DFT results

| Compound | Space group | System | Method | Remark | Result |
|---|---|---|---|---|---|
| Sn(SH)3⁺ + SH + 2e⁻ channel in electron ionization of gas-phase Sn(SH)4 | - | - | B2GP-PLYP-D3(BJ)//ωB97X-D3(BJ) | not checked against measurements | 0 K thermochemical limit for the reaction 10.02 eV |
| one Bi atom on free-standing pristine monolayer 1H-TaS2 | - | where it lands | rev-vdW-DF2 | the same calculation in r2SCAN+rVV10 missed its lab check | perpendicular distance from the mid-plane of the sheet 3.14 Å |
| Si3N4 | P63/m | β-Si3N4-type structure, in biaxial tension in (11-20), equal strains in the plane, free along its normal | RPBE | not checked against measurements; in r2SCAN an instability sets in before the peak; the crystal gives way abruptly | ideal biaxial tensile strength σid (first peak in true stress) 46.0 GPa; biaxial engineering strain at peak stress 20 % |
| O interstitial in a stack of monoclinic HfO2(010) between two TiN(001) electrodes with 3.7 more O per nm² | - | host: monoclinic HfO2, distance from electrode surface plane: 10.4 Å at interface 1, defects per unit area: 9.4×10¹³ cm⁻² | LAK | one site in one model; the defect moves or rebonds away from this site | q at EF of the electrode -2 e; number of electrons transferred from the defect to the electrode (Bader) -0.87; Bader effective charge of the O atom (negative = electrons gained) -1.34 e |
| an O vacancy near the interface of SiO2 on the polar faces of 4H-SiC | - | 2.6 Å into the amorphous SiO2 from interface 1, the Si face, (0001), of 4H-SiC against SiO2, at a site bonded to 2 Si | r2SCAN | one site in one model; one charge is only metastable; the carrier is trapped on other atoms nearby; the same calculation in HSE06 missed its lab check | Et − Ev (+1/0), 4H-SiC -0.12 eV |
| a-InGaZnO4 at a low density of 4.75 g/cm³ | - | Zn atom (bonded to 4 O; 2.27 Å from the defect) at an O vacancy (charge +2; the missing O was bonded to 2 In and 1 Zn; nearest metals In at 2.2 Å, Zn at 2.3 Å, In at 2.4 Å, Ga at 3.2 Å and In at 3.5 Å) | r2SCAN | such values missed their lab check; a learned potential made the glass; includes a lasting rearrangement of the glass | ⁶⁷Zn quadrupolar coupling constant C_Q 42.0 MHz; electric-field-gradient (EFG) asymmetry η 0.29 |
| one Li atom on free-standing monolayer 1T-PtSe2 with two Se vacancies, one in each face and as close as they can be | - | at the transition state for passing through | r2SCAN+rVV10 | - | perpendicular distance from the mid-plane of the sheet 0.03 Å; QB(Li) 0.85 e; Hirshfeld-partitioned spin magnetization on Li 0.02 μ_B; net spin moment 1 μ_B; shortest Li–Pt distance d_min 2.32 Å; shortest Li–Se distance d_min 2.65 Å |
| amorphous In-Ga-Zn-O (In:Ga:Zn = 4:2:3) | - | Zn atom (neighbours O at 1.96, 2.01, 2.09, 2.12 and 2.16 Å; nearest metal Zn at 2.92 Å), no defects, quench #4 | HSE06 ΔSCF on r2SCAN geometries | not checked against measurements; a learned potential made the glass | Zn 2p core-level shift (CLS) from the mean Zn binding energy in the pristine film -0.23 eV |
| wurtzite OZn | - | S on the O site (S_O), neutral charge state, defect density 1×10²⁰ cm⁻³ | HSE06 (partly with r2SCAN force constants) + T-matrix and Boltzmann transport | the same calculation in r2SCAN missed its lab check; the longest shear waves are probably too slow | mean defect-induced phonon scattering rate at 0.5 THz 0.0076 ns⁻¹; mean defect-induced phonon scattering rate at 1 THz 0.13 ns⁻¹ |
| gaseous AlCl(NiPr2) | - | name: chloro(diisopropylamido)aluminium | ωB97M-V//ωB97X-D3(BJ) | - | change in cation energy upon geometry optimization from the neutral structure -1.59 eV; anion energy change on optimisation from the neutral molecule's geometry -0.48 eV |
| amorphous In-Ga-Zn oxide (In:Ga:Zn = 2:2:1) | - | O atom (bonded to 2 In and 1 Ga; 3.04 Å from the defect) at interstitial H (charge +1; as a hydroxyl; nearest metals Ga at 2.5 Å, Zn at 2.6 Å, In at 2.8 Å, In at 2.8 Å and In at 3.0 Å) | LAK on r2SCAN geometries | such values missed their lab check; a learned potential made the glass | ¹⁷O C_Q 5.27 MHz |
| borophosphosilicate glass (BPSG) with 3 B and 2 P atoms per 14 Si atoms (Si28B6P4O75 cell) | - | one HF molecule, bottleneck of one cell, d(center–nearest atom) = 2.22 Å in the unperturbed host, guest–host d_min = 2.35 Å for H···O | transition-state theory on r2SCAN+rVV10 | not checked against measurements; the glass is a bond-switching model; may hold only below about 10^1 Pa; for the intact gas, which may also react with the glass; uncertain by an order of magnitude or more; a real film may be far more permeable | log₁₀[P/(mol m⁻¹ s⁻¹ Pa⁻¹)] (that cell, dilute gas, 25 °C) -11.6 |